Formula, Symmetry, Case, Method, Remark, ω_max(Γ) [cm⁻¹], experiment
AgCuIn2Pt4, "P4/mmm, no. 123", -, MACE-MPA-0 (machine-learned potential), without LO-TO splitting, 180, -
AgBa2Sb, "Fm-3m, no. 225", -, PBE+D3, doubtful; without LO-TO splitting, 109, -
cubic perovskite NaO3Ta, -, -1.5% strain applied along the [001] axis, GGA-PBE, without LO-TO splitting, 618, -
Al5AsP4, "Cm, no. 8", -, GFN1-xTB (tight binding), without LO-TO splitting, 401, -
C3Si5, "P-43m, no. 215", -, PET-OMat-S (machine-learned potential), without LO-TO splitting, 682, -
Cd2S3SeZn2, "R3m, no. 160", -, SevenNet-0+D3(BJ) (machine-learned potential), without LO-TO splitting, 305, -
Al3AsP2, "I-4m2, no. 119", -, GFN1-xTB (tight binding), without LO-TO splitting, 406, -
ZnSiN2, P3m1, -, optB88-vdW, without LO-TO splitting, 988, -
rutile SnO2, P42/mnm, -1.5% uniaxial strain along [001], rigid-ion Morse (force field), without LO-TO splitting, 861, "unstrained SnO2 (rutile, P42/mnm): highest zone-centre phonon 782 cm⁻¹ (single crystal, B2g)"
CsKAgSbCl6, P4/nmm, -, PET-MAD-S 1.6 (machine-learned potential), without LO-TO splitting, 281, -
monoclinic AlNbO4, "C2/m, no. 12", "biaxially strained by -4.5% in the (001) plane, cell otherwise fixed", SevenNet-l3i5 (machine-learned potential), without LO-TO splitting, 980, -
Hg2Th, "P63/mmc, no. 194", -2.4% equibiaxial strain in (10-10), GGA-PBEsol, without LO-TO splitting, 137, -
Lu2MgO4, "I4/mmm, no. 139", -, MACE-MPA-0 (machine-learned potential), without LO-TO splitting, 878, -
AlN2Sc, "P3m1, no. 156", -, GGA-PBEsol, without LO-TO splitting, 745, -
WNb3, P2/m, -, PET-OMat-S (machine-learned potential), without LO-TO splitting, 223, -
RhRu3, "P-6m2, no. 187", -, MACE-MPA-0 (machine-learned potential), without LO-TO splitting, 228, -